interstitial hydrogen near the interface between SiO₂ and Si(110), 5.2 Å from interface 2 in a-SiO₂, bonded to 1 O for q = +1 and to 1 Si for q = -1 / TASK (remark: one site in one model; the same calculation in HSE06 missed its lab check) / defect level (+1/-1) above EV of silicon 0.75 eV
V_O near the interfaces of a HfO₂/SiO₂ bilayer on Si(110), Hf-coordinated site (CN = 3) in a-HfO₂, d = 1.5 Å from interface 2, the first SiO₂/HfO₂ junction / HSE06 hybrid DFT (remark: one site in one model; a lower structure may be missing; this method missed its lab check) / defect level (+2/+1) above EV of silicon 0.22 eV / EC − Et (+2/+1, Si) 0.90 eV / E(+2/+1) − EV, with EV of amorphous SiO₂ 3.94 eV / EC − Et (+2/+1, a-SiO₂) 3.54 eV / E(+2/+1) − EV, with EV of amorphous HfO₂ 3.03 eV / EC − Et (+2/+1, a-HfO₂) 2.52 eV
an O vacancy near the interface of Si4O5N2 on Si(001), 2.8 Å into the amorphous Si4O5N2 from interface 1, at a site bonded to 2 Si / TASK (remark: one site in one model; one charge is only metastable; the same calculation in HSE06 missed its lab check) / defect level (+2/+1) above EV of silicon -0.71 eV
nitrogen vacancy near the Si₃N₄/Si(001) interface, interface 1, depth 2.1 Å into a-Si₃N₄, 3 silicon neighbors / HSE06 hybrid DFT (remark: one site in one model; this method missed its lab check) / defect level (+1/0) above EV of silicon 0.59 eV / EC − Et (+1/0, Si) 0.54 eV / E(+1/0) − EV, with EV of amorphous Si₃N₄ 2.05 eV / EC − Et (+1/0, a-Si₃N₄) 2.39 eV